Simulation summary

(10$\bar{1}$1) CrScN$_2$ surface (space group #166), terminated by half a plane of Sc over N, from the bulk band edges by r2SCAN -> IP 2.13 eV